First-principles data

[DFT-r2SCAN] amorphous indium gallium zinc oxide with an atomic ratio of In:Ga:Zn = 1:3:2, O atom (bonded to 2 In and 1 Zn; 2.74 Å from the defect) at an O vacancy (charge 0; the missing O was bonded to 1 In, 1 Ga and 1 Zn; nearest metals Zn at 1.7 Å, In at 2.0 Å, Ga at 2.6 Å, Zn at 3.2 Å and Ga at 3.6 Å) (remark: not checked against measurements; a learned potential made the glass; with the core hole its sign may differ): ΔE_B(O 1s, initial state) with respect to the pristine-film O average = -0.69 eV, O 1s BE shift (initial state only, same atom, defective minus pristine) = -0.15 eV
[DFT-r2SCAN] N_O in low-density a-InGaZnO₄ (4.75 g/cm³), at the position of a host O atom formerly bound to In (2.11 Å), In (2.14 Å) and In (2.26 Å) (remark: a learned potential made the glass; not checked against measurements, and a related check on crystals missed; one site in one model): ΔE for filling V_O with ½N₂ (q = 0 → -1, E_F = E_CBM, negative if favorable) = 0.86 eV, ΔE for filling V_O with ½N₂ (q = +2 → -1, E_F = E_CBM, negative if favorable) = 0.27 eV
[RPBE//r2SCAN+rVV10] amorphous SiO₂ functionalized with Si-CH₃ at 4.1 groups per nm², etch step (*O)2Si(CH3)2 + HCl(g) → (*O)SiCl(CH3)2 + *OH (HCl breaking the Si-O back bond), 1.45 nm² slab cell, reaction at the Si with starting bonds of 1.64 and 1.65 Å to O and 1.84 and 1.85 Å to C, of which the 1.65 Å one is cleaved (remark: r2SCAN+rVV10 missed its lab check on barriers; may include the release of crowding strain; one patch of a glass that a learned potential made; one site of one small amorphous model): activation energy from the adsorbed state = 1.52 eV, relative TS energy (separated reactants = 0) = 1.48 eV, reverse activation energy = 0.67 eV
[transition-state theory on optB88-vdW//r2SCAN+rVV10] bare C54-TiSi₂(001) slab, reaction HfCp(NMe2)3 → Hf(NMe2)3* + C5H5* (HfCp(NMe2)3 = (cyclopentadienyl)tris(dimethylamido)hafnium), 1.57 nm² surface unit cell, gas-phase pressure of 10 Pa (remark: r2SCAN+rVV10 missed its lab check on sticking probabilities; a higher saddle may lie on the way; the adsorbed molecule has a nearly broken bond; the slab has a lower form; with estimated vibrations): log10[k(250 °C)/s⁻¹] for the adsorbed precursor state reacting = 7.0
[HSE06//r2SCAN+rVV10] bare amorphous HfO2 (remark: one small patch, and a learned potential made the glass; a thin slab's edges, which may be those of its other face): energy of the top of the valence band relative to the vacuum level = -7.76 eV, CBM energy relative to vacuum = -2.43 eV
[DFT-PBEsol] isolated Ru adatom on Ta(110) with 25% Ni in the top layer (remark: not checked against measurements; the added element's arrangement is assumed): hopping barrier along the easiest diffusion direction = 1.160 eV, barrier for replacement of a surface-layer atom by the adatom (exchange process) = 0.168 eV
[r2SCAN+rVV10] fluorinated wurtzite ZnO(101̄0) with 11.9 F/nm², ligand transfer F* + BCl3 → Cl* + BFCl2, which hands Cl to a top Zn atom (originally bonded to 4 F and 1 O; already with 1 Cl in place of as many F), 1.34 nm² slab cell (remark: the saddle covers only part of the step; the surface is metastable, as it has a lower form): r(Cl-Zn) at the TS, bond formed = 3.43 Å, r(B-F) at the TS, bond formed = 2.00 Å, B-Cl separation at the saddle point (bond broken in the reaction) = 1.80 Å, F-Zn separation at the saddle point (bond broken in the reaction) = 2.01 Å, lower bound on the imaginary frequency of the transition state = 179 1/cm
[CCSD(T)//ωB97X-D3(BJ)] gaseous MnO3Cl, name: chlorotrioxomanganese (remark: not checked against measurements; a large triples correction; spin-contaminated): vertical electron affinity EA_v = 2.80 eV, electron affinity E(optimized neutral) − E(optimized anion) = 3.02 eV
[transition-state theory on r2SCAN+rVV10 with RPBE's prefactor] lone Cu adatom at a square-microfaceted A step on Ni(111) (remark: this method missed its lab check on barriers; the prefactor is assumed, and may be tenfold off): k_ex,down per path (T = 25 °C) = 59 s⁻¹, k_ex,down per path (T = 100 °C) = 7400 s⁻¹, k_ex,down per path (T = 250 °C) = 1.9e+06 s⁻¹, k_ex,down per path (T = 400 °C) = 3.9e+07 s⁻¹
[r2SCAN-D4//ωB97X-D3(BJ)] gas-phase ion-pair dissociation e⁻ + BClI₂ → BClI⁺ + I⁻ + e⁻ (remark: not checked against measurements): thermochemical threshold at 0 K = 7.39 eV
[r2SCAN-D4/SMD//B3LYP-D4] In-O bond-breaking reaction in wet etching of In silicate by aqueous HF (cluster model In(OH)₂(H₂O)-OSi(OH)₃), explicit solvation by 3 further H2O, 1 mol dm⁻³ etchant, mechanism in which the metal first coordinates the new ligand (remark: this method missed its lab check; includes the metal's uptake of water; the metal may hold too few waters; forms with a further bridge, which can be much lower, were left out): Gibbs energy change ΔG for forming the prereaction complex from the separated reactants at 25 °C = -49.0 kJ/mol, ΔG_TS1 relative to the sum of the isolated reactants (In–F bond making, T = 25 °C) = -31.1 kJ/mol, Gibbs free energy at 25 °C of intermediate Int1 (after the metal binds a new ligand other than water, before bond cleavage) referenced to the infinitely separated reactants = -62.7 kJ/mol, free energy at 25 °C of the second activated complex (2 hydrogen transfers) relative to the sum of the individual reactant free energies = -46.0 kJ/mol, Gibbs free energy change at 25 °C from the separated reactants to the second intermediate, with the bond intact and a new non-water ligand on the metal center = -47.1 kJ/mol, ΔG(TS3, In–O cleavage) vs. separated reactants at 25 °C = -30.5 kJ/mol
[r2SCAN+rVV10] Ag_4/Si(100)-p(2×2), clean, asymmetric dimers, most stable configuration found, no reaction with the surface (remark: this method missed its lab check; may include a change of the surface itself): E_b/n relative to isolated adatoms (positive = attractive) = 0.12 eV, energy cost of splitting off one atom as an isolated adatom = 0.13 eV
[scalar-relativistic r2SCAN] an isolated pair of neutral Te and Hg atoms, lowest electronic state found, the interaction energy over the bare nuclei's repulsion (remark: not checked against measurements): Coulomb screening factor for atoms 1.5 Å apart = 0.000982, Coulomb screening factor for atoms 1.6 Å apart = 0.000676, Coulomb screening factor for atoms 1.8 Å apart = 0.000304, Coulomb screening factor for atoms 2 Å apart = 0.000119, Coulomb screening factor for atoms 2.2 Å apart = 3.2e-05, Coulomb screening factor for atoms 2.4 Å apart = -1.28e-06
[RPBE//rev-vdW-DF2] CH₃CH(a) → CH₃C(a) + H(a) on the Si-terminated (111) face of CoSi₂: activation barrier relative to the adsorbed reactant = 1.35 eV
[transition-state theory on rev-vdW-DF2//r2SCAN+rVV10 (no better than guessing on published processes)] TiN(111), with a full layer of O in the places of the next N, and H on one O in three versus amorphous SiO2 with 4.1 OH per nm², initial uptake of trimethylaluminium with no inhibitor, precursor at 10 Pa (remark: this method missed its lab check on sticking probabilities; first steps on ideal surfaces, not a film's selectivity; one patch of a glass that a learned potential made; the slab has a lower form; this approach missed its lab check on selectivity): log10(rate on oxidised TiN / rate on SiO₂) at 150 °C = 0.0, log10(rate on oxidised TiN / rate on SiO₂) at 250 °C = 0.0, log10(rate on oxidised TiN / rate on SiO₂) at 350 °C = 0.0
[rev-vdW-DF2] reaction TiCp(NH)Cl3* → TiCpCl3* + NH* on N/Ti-terminated TiN(100) (remark: this method puts whole depositions too far uphill): ΔE of reaction with adsorbates at infinite separation = 1.73 eV
[DFT-r2SCAN] 3C-SiC in F-43m, O on C's site next to O on C's site, in its lowest form at each charge (remark: not checked against measurements): lowest eigenvalue of the elastic dipole tensor in charge state +2, with the Fermi level at the VBM (positive for lattice expansion) = -16.4 eV, intermediate principal value of the elastic dipole tensor (positive = expansive) for charge state +2, Fermi level at the VBM = -5.0 eV, maximum principal elastic dipole, charge +2, E_F − E_VBM = 0 (positive for expansion) = 27.3 eV
[PBEsol (partly with r2SCAN force constants) + T-matrix and Boltzmann transport] cubic BAs in F-43m, Zr on B's site, charge +1, Zr relaxed off the site, no free-carrier scattering, 1e20 defects/cm³ (remark: the same calculation in r2SCAN missed its lab check on dopants that give free carriers; from a small supercell, whose images affect the defect strongly): κ_lat at 300 K with the defects modeled as pure mass disorder = 186 W m⁻¹ K⁻¹, lattice thermal conductivity at 300 K with defect scattering from force-constant changes only = 111 W m⁻¹ K⁻¹
[DFT-PBEsol] C on O's site in a stack of monoclinic HfO2(010) between TiN(001) electrodes, 2.2 Å from the electrode's outer plane at interface 1, at a site bonded to 3 Hf + 1 Ti, 9.4×10¹³ per cm² (remark: one site in one model; includes another atom's leaving its site; includes a wider rearrangement of the stack; only its sign was checked against measurements): ΔΦ_B,n (> 0 when the effective work function increases) = 0.12 eV
[HSE06 on r2SCAN geometries] amorphous In-Ga-Zn oxide (In:Ga:Zn = 1:2:1), O atom (bonded to 1 In and 2 Ga; 3.43 Å from the defect) at an O vacancy (charge +2; the missing O was bonded to 2 In and 1 Ga; nearest metals In at 2.4 Å, Ga at 2.6 Å, Ga at 2.8 Å, In at 3.0 Å and Ga at 3.2 Å) (remark: such values missed their lab check; a learned potential made the glass): oxygen-17 quadrupolar coupling C_Q = 4.79 MHz
[DFT-r2SCAN] Σ65 (11 3 0)[001] symmetric tilt grain boundary in bcc W: radius of the largest interstitial hole, to the nearest nucleus = 2.32 Å
[DFT-r2SCAN] A15 PtNb₃, r2SCAN-relaxed structure (remark: the lattice has imaginary phonons at 295 K in one or more functionals): resistivity–mean free path product, constant-λ approximation = 13.8 ×10⁻¹⁶ Ω m²
[PBE0-D3(BJ)//ωB97X-D3(BJ)] the gas-phase dissociation InCl3(thf) → InCl2(thf) + Cl, thf: tetrahydrofuran (remark: not checked against measurements): bond dissociation energy at 0 K = 3.91 eV
[r2SCAN+rVV10] clean GaAs (110), reaction Zn(CH3)2(g) → ZnCH3* + CH3* (dissociative adsorption; ZnCH3 goes to the As atom and CH3 to the Ga atom) at two top atoms that surface each other across a trough (bare Ga and bare As), in-plane supercell area 1.35 nm²: Bader charge of the reacting Ga atom at the transition state = 0.82 e, Bader charge of the reacting As atom at the transition state = -0.77 e, Bader charge of the reacting Zn atom at the transition state = 0.82 e, Bader charge of the reacting C atom at the transition state = -0.56 e